{"formula": "CoAg2Al", "sg": "P3m1", "xc": "EAM (force field)", "arithmetic mean of the Voigt and Reuss shear moduli [GPa]": 38.92, "Young's modulus (Voigt–Reuss–Hill average) [GPa]": 104.8, "C11 [GPa]": 190.7, "C12 [GPa]": 103.7, "C13 [GPa]": 73.80, "C33 [GPa]": 155.9}